Calculated properties

monoclinic Y2OS2 [#14], As at the S position (5-fold site), 1 in 16
functional: DFT (r2SCAN)
lattice constant a: 8.358 Å
cell parameter along the b axis: 6.930 Å
c-axis lattice parameter: 6.819 Å
average bond length at the dopant site (5 nearest neighbors): 2.896 Å
volumetric strain based on volume per atom: 0.915 %

monoclinic Mg2HgTe3 [#9]
functional: MACE-MPA-0 (machine-learned potential)
K0: 34 GPa

orthorhombic Y3Sc2InN6 [#25]
functional: DFT-LDA
directionally averaged hole effective mass (harmonic mean): 0.388 m₀

Sc3Mn2IrSnGe2 [Amm2]
functional: DFT (r2SCAN)
remark: doubtful: two programs disagree under PBEsol
cell parameter along the b axis: 11.89 Å